r²SCANh predicts that AlSiCN (P3m1) has a formation energy from the elements of -0.95 eV atom⁻¹.

r²SCAN predicts that PbTa2O6 (lead metatantalate) (P4/mmm, #123) has a formation energy from the elements of -2.73 eV atom⁻¹.

r²SCAN+rVV10 gives Lu3Zn2P3S2 (R-3m) a formation energy from the elements of -1.48 eV atom⁻¹.

r²SCAN gives LaO(OH) (lanthanum oxyhydroxide) (P21/m, #11) a formation energy from the elements of -2.78 eV atom⁻¹.

r²SCAN+rVV10 gives Cu2Mg4TiO8 (I4/mmm, #139) a formation energy from the elements of -2.44 eV atom⁻¹.

r²SCAN predicts that La3TlAs (P63/mmc, #194) has a formation energy from the elements of -0.88 eV atom⁻¹.

r²SCAN+D3 predicts that RbZr3I4Br2 (P-1) has a formation energy from the elements of -1.23 eV atom⁻¹.

r²SCAN predicts that half-Heusler ScAuSn (F-43m, #216) has a formation energy from the elements of -0.85 eV atom⁻¹.

r²SCAN+rVV10 gives Mo3Se3Cl (R-3) a formation energy from the elements of -0.73 eV atom⁻¹.

r²SCAN predicts that La5FePb3 (P63/mcm, #193) has a formation energy from the elements of -0.52 eV atom⁻¹.

PBE gives Li3Si (C2/m, #12) a formation energy from the elements of -0.23 eV atom⁻¹.

PBE predicts that TbMgZn (P-62m) has a formation energy from the elements of -0.28 eV atom⁻¹.

PBE+D3 gives (C3N3Cl3)(Cl2)2 (Cm, #8) a formation energy from the elements of -0.08 eV atom⁻¹.

PBE predicts that Gd4O4Se3 (Amm2) has a formation energy from the elements of -2.79 eV atom⁻¹.

r²SCAN+rVV10 predicts that Na2BaPb (Fm-3m, #225) has a formation energy from the elements of -0.39 eV atom⁻¹.

r²SCAN gives Li7VN4 (lithium nitridovanadate) (I-42m, #121) a formation energy from the elements of -0.89 eV atom⁻¹.

r²SCAN predicts that Fe7Co4Si5 (Amm2, #38) has a formation energy from the elements of -0.31 eV atom⁻¹.

r²SCAN gives KMn2AsS (I4mm, #107) a formation energy from the elements of -0.94 eV atom⁻¹.

r²SCAN gives Ca3Ge (Pnma, #62) a formation energy from the elements of -0.47 eV atom⁻¹.

r²SCAN gives Cs2Al2O(PO4)2 (P-1, #2) a formation energy from the elements of -2.79 eV atom⁻¹.

r²SCAN predicts that AgTaKr2Cl6 (Fm-3m, #225) has a formation energy from the elements of -1.03 eV atom⁻¹.

HSE06 predicts that ScPtP (Pnma, #62) has a formation energy from the elements of -1.42 eV atom⁻¹.

r²SCAN gives WNi2B2 (Cmmm, #65) a formation energy from the elements of -0.09 eV atom⁻¹.

r²SCAN+rVV10 gives LiTiNS (Pmmn) a formation energy from the elements of -1.59 eV atom⁻¹.

r²SCAN gives ScAlSi (Cmcm, #63) a formation energy from the elements of -0.61 eV atom⁻¹.

PBEsol predicts that TlAgPb2F6 (P3m1, #156) has a formation energy from the elements of -1.86 eV atom⁻¹.

PBE predicts that Li3U3P4 (I-43d) has a formation energy from the elements of -0.39 eV atom⁻¹.

r²SCAN+rVV10 gives Cs3Mo2Cl9 (R3m, #160) a formation energy from the elements of -1.83 eV atom⁻¹.

r²SCAN+rVV10 predicts that Cu2MgI4 (P-3m1, #164) has a formation energy from the elements of -0.63 eV atom⁻¹.

r²SCAN predicts that Ca3Ga2N4 (C2/c, #15) has a formation energy from the elements of -0.93 eV atom⁻¹.

r²SCAN+rVV10 gives YBiTe3 (R-3m, #166) a formation energy from the elements of -0.94 eV atom⁻¹.

r²SCAN predicts that Tc4Al11 (P-1, #2) has a formation energy from the elements of -0.51 eV atom⁻¹.